Simulation summary

compound	system	functional	remark	0/-1 trap level above the valence band edge of amorphous SiO2 [eV]	trap level (0/-1) below E_C of a-SiO2 [eV]
interstitial hydrogen near the interfaces of SiO2 with the two polar faces of 4H-SiC (model 3)	Si-face 4H-SiC(0001)/SiO2 interface 1, 4.9 Å on the 4H-SiC side, 1 C + 1 Si coordination for charge +1, 3 Si coordination for charge -1	DFT-HSE06	one site in one model; a metastable level; this method missed its lab check	3.69	3.78